Task: estimate the HSE06 result for monoclinic Cu2 Ir2 Pd1 in C2/m, no. 12.
Answer: density of states within about 0.4 eV of the Fermi energy 0.537 states/eV per atom, maximum phonon frequency at Γ (simulation cell) 250.8 1/cm and E_mix (ref. Ir₂Pd₃ and Ir₂Cu₃, both R-3m) -52.92 meV atom⁻¹

Task: estimate the PET-MAD-S 1.6 (machine-learned potential) result for cubic ordered Cs₀.₅Rb₀.₅VP₂ in F-43m, no. 216.
Answer: enthalpy of formation -0.37 eV per atom

Task: estimate the PBEsol+SOC result for monoclinic Pt1 Se6 Sn1 V1 in Cm, no. 8.
Answer: largest on-site spin moment 1.365 μB and max. abs. orbital moment on a single atom 0.044 μB

Q: What does PBEsol give for Fe2Co3Ni in C2/m?
A: The ρ_calc is 8.979 g/cm³, the average nearest-neighbor distance is 2.440 Å, the unit-cell edge length a is 7.728 Å, the unit cell dimension b is 3.525 Å, the cell length c is 4.915 Å and the ∠(a, c) of the conventional cell is 106.5 deg.

Task: estimate the PBEsol result for trigonal Cu1 Sb1 Sn1 in P3m1, no. 156.
Answer: density of states within about 0.2 eV of the Fermi energy 0.416 states/eV per atom and average vF 10.40 10⁵ m/s

Task: estimate the optB88-vdW result for tetragonal Mo1 Nb3 Ta4 in P4/mmm, no. 123.
Answer: atomic volume 17.8 Å^3/atom

Q: What does HISS+SOC give for orthorhombic Ag1 Cu1 Ti4 in Cmmm, no. 65?
A: The atomic volume is 16.1 Å^3/atom.

Q: What does r2SCAN give for hexagonal In1 K1 O2 in P6₃/mmc, no. 194?
A: The atomic volume is 14.5 Å^3/atom.

Task: estimate the BLYP result for tetragonal ordered Mg₀.₂Zn₀.₈ in I4/m, no. 87 (fixed MgAl₄ cell).
Answer: density of states within about 0.2 eV of the Fermi energy 0.385 states/eV per atom

Q: What does DD-RSH-CAM give for Ba3GeS3O2 in Cmm2?
A: The calculated Eg is 4.49 eV.

Task: estimate the PBEsol result for 33R-SiC in R3m, no. 160 (under biaxial strain of +0.5% in the (11-20) plane).
Answer: unit-cell edge length a 3.089 Å, cell length c 83.51 Å, ρ_calc 3.195 g/cm³, average nearest-neighbor distance 1.888 Å, shortest C–neighbor distance in the first coordination shell 1.887 Å and maximum distance from C to its first-shell neighbors 1.902 Å
As measured, unstrained SiC (33R, R3m) has a = 3.073, c = 82.94 Å (hexagonal axes). As measured, unstrained SiC (α, P63mc) has a density of 3190 kg/m³ (ceramic).

Task: estimate the PBEsol+DMFT result for trigonal Pt2 S3 Se3 Ti1 in P3m1, no. 156.
Answer: largest local d moment surviving at long times in the paramagnet 0.049 μB, largest instantaneous d-shell magnetic moment 1.466 μB and m*/m_band 1.092

Q: What does PBEsol give for hexagonal Al1 N1 Ta1 Ti1 in P-6m2, no. 187?
A: The softest optical mode frequency at q = 0 (negative if unstable) is 71.39 1/cm, the phonon-limited basal-plane resistivity at room temperature is 17.27 μΩ cm, the c-axis resistivity due to electron-phonon scattering at room temperature is 60.37 μΩ cm, the total EPC strength λ is 0.349 and the mean free path of electrons at room temperature is 6.453 nm.

Q: What does HSE06+D3(BJ) give for monoclinic ordered InOI₀.₇₅Br₀.₂₅ in Cm, no. 8 (remark: without LO-TO splitting)?
A: The highest phonon wavenumber at q = 0 (without LO–TO splitting) is 624 1/cm.

Task: estimate the SevenNet-0 (machine-learned potential) result for hexagonal Al3 Ca3 Sn2 Zn1 in P-62m, no. 189.
Answer: elastic stiffness coefficient c44 18.86 GPa, Hill-averaged Poisson ratio 0.332, longitudinal sound speed in the polycrystalline material 4.203 km s⁻¹, speed of sound (shear waves, polycrystal) 2.108 km s⁻¹ and elastic-constant Debye temperature TD 246.2 K

Q: What does HSE06 give for monoclinic Se6 Sn2 Te1 in C2/m, no. 12?
A: The conduction-band effective mass is 0.34 m_0.

Task: estimate the HISS+SOC result for tetragonal Cu2 Li1 Se4 V1 in P-42m, no. 111.
Answer: softest optical mode frequency at q = 0 (negative if unstable) 69.24 1/cm

Q: What does r2SCAN give for cubic Ga1 Hf1 Ir1 Mg1 in F-43m, no. 216?
A: The softest optical mode frequency at q = 0 (negative if unstable) is 136.6 1/cm, the average high-frequency dielectric constant is 17.24, the zero-frequency electronic refractive index (directional average) is 4.152 and the extraordinary minus ordinary refractive index is 0.000.

Q: What does vdW-DF-C09 give for BaHfS3 in R-3c?
A: The hole eff. mass (directional harmonic avg.) is 0.312 m_0.

Q: What does r2SCAN-L give for hexagonal Rh in P6₃/mmc, no. 194?
A: The density of states within about 0.2 eV of the Fermi energy is 1.551 states/eV per atom and the energy relative to the face-centred cubic (fcc) structure is 19.45 meV atom⁻¹.

Q: What does r2SCAN give for Al3N2P in P31m (remark: without LO-TO splitting)?
A: The highest phonon wavenumber at q = 0 (without LO–TO splitting) is 727 1/cm.

Q: What does Hartree-Fock give for Ga2Al5As2Sb5 in R3m?
A: The bulk modulus B0 is 65 GPa.

Task: estimate the GLLB-SC result for trigonal Cd2 Mg1 S3 in P3m1, no. 156 (under biaxial strain of +2.4% in the (0001) plane).
Answer: hole eff. mass (directional harmonic avg.) 0.499 m_0

Task: estimate the PET-MAD-S 1.6 (machine-learned potential) result for Ga4AlN2As3 in R3m.
Answer: softest optical mode frequency at q = 0 (negative if unstable) 49.00 1/cm